Simulation summary

At the HSE level, CaLa3Pt2Si2 (Cm) shows a theoretical band gap of 0.00 eV. At the r2SCAN+D3(BJ) level, MgO3Zr (P4mm) shows a formation energy of -3.09 eV/atom.